At the r2SCAN level, W substituting for Ti (8-fold site) in Ti5Ge3 in P63/mcm (1 in 20) shows a substitution energy of 1.09 eV.
At the r²SCAN+D3(BJ)-ATM+SOC level, Au on the Zn site in Ba3Pd4Zn4 in I-42m (1 out of 12) (remark: doubtful: it includes the strain energy of another functional's geometry) shows a substitution energy of -0.34 eV.
According to LDA, O on the H site in perovskite H3LiNi (1 out of 24) (remark: doubtful: it includes the strain energy of another functional's geometry) has a substitution energy of -1.67 eV.
According to r2SCAN, Ba on the Rb site in ordered Rb0.5K0.5CaSb in P4mm (1 out of 4) has a substitution energy of 0.24 eV.
At the r2SCAN level, Br on the O site in CdO in Fm-3m (1 out of 16) shows a substitution energy of 3.03 eV.
According to LDA, Sb on the Te site (3-fold site) in In2Te3 in Cm (1 out of 21) (remark: doubtful: it includes the strain energy of another functional's geometry) has a substitution energy of 0.63 eV.
At the N12 level, Br substituting for S in MgHgS2 in I-42d (1 in 16) (remark: doubtful: it includes the strain energy of another functional's geometry) shows a substitution energy of 0.60 eV.
At the rVV10 level, P substituting for S (site 4 of 4) in VSn3S4Te4 in P3m1 (1 in 12) (remark: doubtful: the cells may differ in a second way, such as a distortion that only some of them made, so their differences needn't come from the stated change) shows a substitution energy of 1.58 eV.